First-principles data

[HISS] zinc-blende InP in F-43m, Sb on In's site, net spin 0 μB at charge +2 and 1 μB at charge +1 (remark: such values missed their lab check): photoluminescence linewidth at 0 K for recombination of a conduction-band electron with the defect in charge state +2 = 0.21 eV, emission FWHM at 0 K for hole capture in charge state +1 = 0.21 eV
[HISS] hexagonal La2O3, Cr_La defect, spin magnetic moments of 2 and 3 μB in charge states +1 and 0, respectively (remark: such values missed their lab check): photoluminescence linewidth at 0 K for recombination of a conduction-band electron with the defect in charge state +1 = 0.66 eV
[DD-r2SCAN] beta-Ga2O3, Pb_Ga defect, Ga site, CN = 6 (O), d_avg = 2.00 Å, M = 0 μB (q = +1), 1 μB (q = 0) (remark: one charge is never the lowest (negative U); the host also self-traps holes; such values missed their lab check): emission FWHM at 0 K for hole capture in charge state 0 = 0.58 eV
[HSE06] bixbyite Y2O3, Bi_Y defect, Y site, CN = 6 (O), d_avg = 2.28 Å, M = 0 μB (q = 0), 1 μB (q = -1) (remark: one charge is never the lowest (negative U); the host also self-traps holes; such values missed their lab check): emission FWHM at 0 K for hole capture in charge state -1 = 0.48 eV
[HISS] bixbyite In2O3 in Ia-3, Sn on In's site next to a vacancy of O, on the In site with 6 O neighbours at a mean 2.19 Å, net spin 1 μB at charge +2 and 0 μB at charge +1 (remark: one charge is never the lowest (negative U); the pair isn't bound at some charges; the host also self-traps holes; such values missed their lab check): emission FWHM at 0 K for hole capture in charge state +1 = 0.46 eV
[DD-r2SCAN] beta-Si3N4 in P63/m, B_Si–C_N complex, N site, CN = 3 (Si), d_avg = 1.73 Å, M = 0 μB (q = 0), 1 μB (q = -1) (remark: such values missed their lab check): photoluminescence linewidth at 0 K for recombination of a conduction-band electron with the defect in charge state 0 = 1.08 eV
[DD-r2SCAN] AlN, Ga_Al–V_N complex, spin magnetic moments of 0 and 1 μB in charge states +1 and 0, respectively (remark: such values missed their lab check): photoluminescence linewidth at 0 K for recombination of a conduction-band electron with the defect in charge state +1 = 0.51 eV, emission FWHM at 0 K for hole capture in charge state 0 = 0.52 eV
[DD-r2SCAN] ordered Hf0.5Zr0.5O2 in Pc, N_O defect, O site, CN = 2 Hf + 1 Zr, ⟨d⟩ = 2.11 Å, M = 1 μB (q = +2) and 0 μB (q = +1), metastable geometry for q = +2 (remark: such values missed their lab check): photoluminescence linewidth at 0 K for recombination of a conduction-band electron with the defect in charge state +2 = 0.57 eV
[HISS] zinc-blende AlAs in F-43m, Al on As's site, net spin 2 μB at charge 0 and 1 μB at charge -1 (remark: such values missed their lab check): photoluminescence linewidth at 0 K for recombination of a conduction-band electron with the defect in charge state 0 = 0.20 eV, emission FWHM at 0 K for hole capture in charge state -1 = 0.21 eV
[HISS] α-Al2O3 in R-3c, Hg on Al's site, net spin 2 μB at charge +1 and 1 μB at charge 0 (remark: such values missed their lab check): photoluminescence linewidth at 0 K for recombination of a conduction-band electron with the defect in charge state +1 = 0.64 eV, emission FWHM at 0 K for hole capture in charge state 0 = 0.60 eV
[HISS] monoclinic HfO2 in P21/c, N on O's site next to N on O's site, on the O site with 3 Hf neighbours at a mean 2.08 Å and the O site with 3 Hf neighbours at a mean 2.08 Å, net spin 1 μB at charge +3 and 2 μB at charge +2, in a metastable form at charge +3 (remark: it has rearranged away from the named sites; the spin is unsure; such values missed their lab check): photoluminescence linewidth at 0 K for recombination of a conduction-band electron with the defect in charge state +3 = 0.61 eV
[HISS] GaN, Ca_Ga–Cd_Ga complex, spin magnetic moments of 1 and 0 μB in charge states +1 and 0, respectively (remark: the spin is unsure; may be a broken-symmetry spin state; such values missed their lab check): photoluminescence linewidth at 0 K for recombination of a conduction-band electron with the defect in charge state +1 = 0.42 eV